Simulation summary

According to one-shot HSE06 on r²SCAN+rVV10 orbitals and geometries, the 5-cation-layer free-standing R3 HfO2(111) slab (indexed on a 5.1 × 5.1 × 5.1 Å cell, at -1.5% biaxial strain, bare, faces named by its polarization as cut) (remark: not checked against measurements) has a bulk energy difference ΔE (equally strained parent crystal minus unstrained monoclinic P21/c) of 233.9 meV per cation.
According to RPBE, sulfur diffusion along the Σ11 (113)[1-10] symmetric tilt grain boundary in face-centered cubic rhodium (remark: the same calculation in r2SCAN missed its lab check) has an Ea along [1-10], with any defect formation energy included of 1.72 eV, an Ea along [33-2], with any defect formation energy included of 2.00 eV, a change in diffusion activation energy from bulk to boundary (direction of lowest activation energy) of -0.35 eV and a ΔQ + E_seg for the direction of lowest activation energy, with ΔQ = Qgb − Q_bulk of -0.99 eV.